[r²SCAN+rVV10 shifted to the HSE06 gap] C2H10CeCl3O3 (P-1): long-wavelength refractive index = 1.56, clamped-ion dielectric permittivity ε(∞) = 2.43, refractive index at 589 nm = 1.57, Δn (long-wavelength limit) = 0.061, 589 nm birefringence = 0.063, Abbe number (ν_d) = 78
[r²SCAN+rVV10 shifted to the HSE06 gap] Tl2Sc2NpS6 (C2/m): long-wavelength refractive index = 2.55, clamped-ion dielectric permittivity ε(∞) = 6.52, refractive index at 589 nm = 2.77, Δn (long-wavelength limit) = 0.051, 589 nm birefringence = 0.099, E_onset (direct absorption, α = 1/μm) = 2.43 eV
[r²SCAN shifted to the HSE06 gap] Ca4SeS3 (P2/c): long-wavelength refractive index = 2.16, clamped-ion dielectric permittivity ε(∞) = 4.66, refractive index at 589 nm = 2.25, Δn (long-wavelength limit) = 0.000, 589 nm birefringence = 0.000, Abbe number (ν_d) = 18
[r²SCAN+rVV10 shifted to the HSE06 gap] (H3O)2MgZr2(SO4)6·2H2O (P1): long-wavelength refractive index = 1.62, clamped-ion dielectric permittivity ε(∞) = 2.62, refractive index at 589 nm = 1.63, Δn (long-wavelength limit) = 0.040, 589 nm birefringence = 0.042, Abbe number (ν_d) = 56